compound, system, functional, remark, ¹⁷O C_Q [MHz]
amorphous InGaZnO4, "O atom (bonded to 1 In and 2 Ga; to 1 In and 3 Ga without the defect; 1.86 Å from the defect) at an O vacancy holding one H (charge +1; as H on metal; the missing O was bonded to 2 Ga and 1 Zn; nearest metals Zn at 2.2 Å, Ga at 2.2 Å, Ga at 2.4 Å, Zn at 2.8 Å and Ga at 3.2 Å)", LAK on r²SCAN geometries, such values missed their lab check; a learned potential made the glass, -4.44